DFT results

compound	space group	system	functional	remark	result
Tl₂AgI₃	R3̄	hydrogen interstitial	r2SCAN+rVV10, against HSE06's band edges	-	energy separation between the deepest defect level and the nearest band edge 1.49 eV; donor ionisation energy (EC − ED) 1.49 eV; Hi acceptor level above the VBM 1.59 eV
Li3Mg2SbTe2	P3m1	interstitial H	r2SCAN, against HSE06's band edges	-	energy separation between the deepest defect level and the nearest band edge 0.89 eV; donor ionisation energy (EC − ED) 1.45 eV; acceptor transition level relative to the valence band maximum 0.89 eV
CsErS2	R-3m	interstitial H	r2SCAN+rVV10, against HSE06's band edges	4f levels left out	energy separation between the deepest defect level and the nearest band edge 1.00 eV; donor ionisation energy (EC − ED) 1.00 eV; acceptor transition level relative to the valence band maximum 1.99 eV
LaTh3N5	P3m1	N vacancy	r2SCAN, against HSE06's band edges	-	energy separation between the deepest defect level and the nearest band edge 0.61 eV
Cs₂LiSbCl₆	Fm3̄m	hydrogen interstitial	r2SCAN+rVV10, against HSE06's band edges	-	energy separation between the deepest defect level and the nearest band edge 1.82 eV; donor ionisation energy (EC − ED) 1.82 eV; acceptor transition level relative to the valence band maximum 1.92 eV
K₂SnO₂	P2₁2₁2₁	hydrogen interstitial	r2SCAN, against HSE06's band edges	-	energy separation between the deepest defect level and the nearest band edge 1.33 eV; donor ionisation energy (EC − ED) 1.33 eV; Hi acceptor level above the VBM 1.85 eV